Calculated properties

Crystal & Case & Functional & Remark & Result \\
\hline
bare copper(111) & reaction [C4H3S]* + Ru(tmm)(CO)3 → [C4H3S]Ru(tmm)(CO)2* + CO (Ru(tmm)(CO)3 = tricarbonyl(trimethylenemethane)ruthenium) at a full inhibitor layer of thiophene (bound by thiophene → C4H3S* + ½ H2; 4.7 per nm²), less one molecule per cell,, surface cell area 1.48 nm², p = 10 Pa & transition-state theory on rev-vdW-DF2//r2SCAN+rVV10 & not checked against measurements; an unconfirmed saddle; with estimated vibrations & activation energy for reaction out of the adsorbed state from the Arrhenius equation at 250 °C 1.98 eV; lg(k/s⁻¹) for the reaction starting from the adsorbed state, 250 °C -6.5; decadic logarithm of the reverse reaction rate constant, k in s⁻¹, at 250 °C 6.8; log10 of the reaction probability per surface collision at 250 °C -19.7 \\
bare tungsten(110) & reaction C6H6N* + NH3 → aniline + NH2* at a full inhibitor layer of aniline (bound by aniline → C6H6N* + ½ H2; 2.7 per nm²), surface cell area 1.48 nm², p = 10 Pa & transition-state theory on rev-vdW-DF2//r2SCAN+rVV10 & r2SCAN+rVV10 missed its lab check on layers' densities and losses; includes a rearrangement of the surface & activation energy for reaction out of the adsorbed state from the Arrhenius equation at 250 °C 0.59 eV; lg(k/s⁻¹) for the reaction starting from the adsorbed state, 250 °C 7.0 \\
amorphous HfO2 with 6.7 OH per nm² & reaction O-H* + HfCpCl3 → O-Hf(C5H5)Cl2* + HCl (HfCpCl3 = trichloro(cyclopentadienyl)hafnium) at a full inhibitor layer of butanethiol (bound by BuSH + OH* → C4H9S* + H2O; 3.3 per nm²), less one molecule per cell,, 1.19 nm² cell, gas at 10 Pa & transition-state theory on rev-vdW-DF2//r2SCAN+rVV10 & not checked against measurements; one patch of a glass that a learned potential made; with estimated vibrations & activation energy for reaction out of the adsorbed state from the Arrhenius equation at 250 °C 0.79 eV; lg(k/s⁻¹) for the reaction starting from the adsorbed state, 250 °C 5.5; decadic logarithm of the reverse reaction rate constant, k in s⁻¹, at 250 °C 10.3; Arrhenius activation energy for product desorption into the gas phase at 250 °C 0.28 eV; log10 of the desorption rate constant of the gaseous product in s⁻¹ at 250 °C 12.5; log10 of the reaction probability per surface collision at 250 °C -0.5 \\
bare ruthenium(0001) & reaction [C4H9S]* + TaCl5 → Cl* + [C4H9S]TaCl4 at a full inhibitor layer of butanethiol (bound by BuSH → C4H9S* + ½ H2; 5.7 per nm²), surface cell area 1.57 nm², p = 10 Pa & transition-state theory on optB88-vdW//r2SCAN+rVV10 & not checked against measurements; from a constrained structure, not a true saddle; the top may be a constrained point on the way into the layer; with estimated vibrations & activation energy for reaction out of the adsorbed state from the Arrhenius equation at 400 °C 2.31 eV; lg(k/s⁻¹) for the reaction starting from the adsorbed state, 400 °C -5.4; log10 of the reaction probability per surface collision at 400 °C -17.2 \\
amorphous SiO2 with 4.1 OH/nm² & reaction O-H* + Ru(EtCp)2 → O-Ru(EtCp)* + EtCpH (Ru(EtCp)2 = bis(ethylcyclopentadienyl)ruthenium) at a full inhibitor layer of benzoic acid (bound by PhCOOH + OH* → C7H5O2* + H2O; 3.4 per nm²), less one molecule per cell,, surface cell area 1.45 nm², p = 10 Pa & transition-state theory on ωB97M-V//r2SCAN+rVV10 & not checked against measurements; one patch of a glass that a learned potential made; the slab has a lower form; with estimated vibrations & activation energy for reaction out of the adsorbed state from the Arrhenius equation at 250 °C 3.94 eV; lg(k/s⁻¹) for the reaction starting from the adsorbed state, 250 °C -26.9; decadic logarithm of the reverse reaction rate constant, k in s⁻¹, at 250 °C 5.9; log10 of the reaction probability per surface collision at 250 °C -32.7 \\
bare TiN(100) & reaction Mo(CO)6 → Mo(CO)5* + CO* at a full inhibitor layer of (dimethylamino)dimethyl(octyl)silane (bound by SiMe2(nOct)(NMe2) → SiC12H28N* + ½ H2; 1.1 per nm²), 1.78 nm² cell, gas at 10 Pa & transition-state theory on optB88-vdW//r2SCAN+rVV10 & not checked against measurements; from a constrained structure, not a true saddle; with estimated vibrations & activation energy for reaction out of the adsorbed state from the Arrhenius equation at 250 °C 0.28 eV; lg(k/s⁻¹) for the reaction starting from the adsorbed state, 250 °C 10.4; log10 of the gross forward rate per site in s⁻¹ at 250 °C, not corrected for the reverse reaction 4.1 \\